Calculations on rock-salt magnesium telluride with DFT (PBEsol) yield a lattice constant a of 5.906 angstrom, a D<sub>calc</sub> of 4.898 g/cm³, an average nearest-neighbor distance of 2.953 angstrom and an average distance between Te and its 6 nearest neighbours of 2.953 angstrom. In experiments on MgTe (phase not stated), the density is 3.86 g/cm³ (hexagonal).
With DFT (LDA), we obtain for Ba<sub>2</sub>CuHgO<sub>4</sub> (space group P4/mmm) a lattice constant a of 3.803 angstrom and a c-axis length of 9.415 angstrom. In the lab, Ba2CuHgO4 (P4/mmm) shows a = 3.875, c = 9.513 Å (tetragonal, oxygen-rich, O4+delta).
Calculations on CaHfIrZn (space group F-43m) with DFT (PBEsol) yield a lattice constant a of 6.639 angstrom, a D<sub>calc</sub> of 10.81 g/cm³, an average nearest-neighbor distance of 2.875 angstrom and a shortest nearest-neighbor distance of 2.875 angstrom.
With DFT (PBE), we obtain for As substituting for Se (site 1 of 4) in Ga2Se2S (space group P1) (25% As) a lattice constant a of 6.699 angstrom, a lattice constant b of 6.571 angstrom, a c-axis length of 6.649 angstrom, a doped-site bond distance d<sub>avg</sub>, averaged over the 3 nearest neighbours of 2.488 angstrom and a volume change per atom of -2.424 %.
With r²SCAN+D3(BJ), we obtain for MoS<sub>3</sub>SeTa (space group P3m1) a lattice constant a of 3.281 angstrom and a c-axis length of 12.40 angstrom.
Calculations on a sheet of Si4H with DFT (PBEsol) yield a lattice constant a of 3.827 angstrom and a distance between the outermost atomic planes of 13.26 angstrom.
With DFT (PBE), we obtain for ordered Mg<sub>0.5</sub>Zn<sub>0.5</sub>Se (space group P3m1) a lattice constant a of 4.146 angstrom and a c-axis length of 6.789 angstrom.
With DFT (r2SCAN), we obtain for P substituting for N (site 2 of 4) in TiMo7N8 (space group P3m1) (1 in 16) a lattice constant a of 5.822 angstrom, a c-axis length of 5.630 angstrom, a doped-site bond distance d<sub>avg</sub>, averaged over the 6 nearest neighbours of 2.357 angstrom and a volume change per atom of 3.476 %.
Calculations on a Ta<sub>W</sub> center in Cu<sub>4</sub>TiW (space group F-43m) (25% Ta) with DFT (PBE) yield a lattice constant a of 6.864 angstrom, a doped-site bond distance d<sub>avg</sub>, averaged over the 16 nearest neighbours of 2.897 angstrom and a volume change per atom of 0.991 %.
Calculations on SnSiGe2 (space group Pmn21) with DFT (r2SCAN) yield a lattice constant a of 4.114 angstrom, a lattice constant b of 8.254 angstrom and a c-axis length of 5.825 angstrom.
Calculations on a Si<sub>Ga</sub> center (site 2 of 3) in ordered In<sub>0.4</sub>Ga<sub>0.6</sub>P<sub>0.2</sub>As<sub>0.8</sub> (space group Cm) (1 in 9) with DFT (r2SCAN) yield a lattice constant a of 7.161 angstrom, a lattice constant b of 4.117 angstrom, a c-axis length of 16.85 angstrom, a doped-site bond distance d<sub>avg</sub>, averaged over the 4 nearest neighbours of 2.433 angstrom and a volume change per atom of 0.476 %.
Calculations on Ge substituting for Ga (site 2 of 2) in gamma-GaSe (space group R3m) (1 in 14) with PBE+D3(BJ) yield a lattice constant a of 3.794 angstrom, a c-axis length of 23.77 angstrom, a doped-site bond distance d<sub>avg</sub>, averaged over the 4 nearest neighbours of 2.555 angstrom and a volume change per atom of 0.467 %.
With DFT (PBEsol), we obtain for ordered Hf<sub>0.4</sub>Ti<sub>0.6</sub>N (space group C2/m) a lattice constant a of 10.17 angstrom, a lattice constant b of 3.074 angstrom, a c-axis length of 7.496 angstrom and a β (conventional cell) of 119.3 degrees.
With DFT (PBE), we obtain for InP<sub>2</sub>Y (space group R-3m) a lattice constant a of 4.001 angstrom, a c-axis length of 19.09 angstrom, a D<sub>calc</sub> of 5.001 g/cm³, an average nearest-neighbor distance of 2.790 angstrom and a shortest nearest-neighbor distance of 2.775 angstrom.
Calculations on a S<sub>P</sub> center in Cu<sub>3</sub>P<sub>4</sub>Zn<sub>3</sub> (space group P-43m) (25% S) with DFT (PBE) yield a lattice constant a of 5.550 angstrom, a doped-site bond distance d<sub>avg</sub>, averaged over the 6 nearest neighbours of 2.457 angstrom and a volume change per atom of 1.413 %.
Calculations on LaYO3 (space group P3m1) with DFT (PBEsol) yield a lattice constant a of 3.779 angstrom, a c-axis length of 5.913 angstrom, a D<sub>calc</sub> of 6.263 g/cm³, an average nearest-neighbor distance of 2.305 angstrom and a shortest nearest-neighbor distance of 2.196 angstrom.